Computed values

At the r2SCAN level, Nb₃TiC₄ (Cmmm) shows a net magnetic moment μ of 0.00 Bohr magnetons per atom.

At the r2SCAN level, NiBa₂SbO₆ (R3̄m) shows a mass density of 6.52 g/cm³ and an atomization energy per atom of 5.01 eV atom⁻¹.

At the HSE06 level, Ba3Mn4Zn4As4Te5 (P-4m2) shows a computed E_g of 1.21 eV.

At the r2SCAN level, VCsF₃ (P6₃/mmc) shows a net magnetic moment μ of 0.00 Bohr magnetons per atom.

According to r²SCAN+rVV10, SnSb₂Se₃S (Pnma) has an average volume per atom of 26.9 Å^3/atom.

At the r2SCAN level, a (101̄7)-oriented LiSbN₂ surface (R3̄m) shows a surface energy of 1.04 J m⁻².

According to r²SCAN+rVV10, MgNiFeSnSe4 (P4mm) has a computed E_g of 0.00 eV.

At the r²SCAN+U level, NiVO₅As (Pnma) shows a mass density of 4.75 g/cm³ and an energy above the lowest-energy combination of other phases of 50 meV atom⁻¹.

At the r²SCAN+rVV10 level, Cr₂PdSe₄ (C2/m) shows a maximum on-site magnetic moment of 2.91 Bohr magnetons, a saturation magnetization of 0.00 T, an absolute DOS spin polarization at E_F of 0.00 % and a FM stabilisation energy against the most favourable competing order of -24.8 meV per magnetic atom.

At the r2SCAN level, Sr2Cu2IrO5 (I4/mmm) shows an E_f of -1.63 eV atom⁻¹.

At the r2SCAN level, MgBe3O4 (Cc) shows a computed min. direct gap of 6.55 eV.

At the r2SCAN level, YCu3O3 (P4/nmm) shows a net magnetic moment μ of 0.00 Bohr magnetons per atom.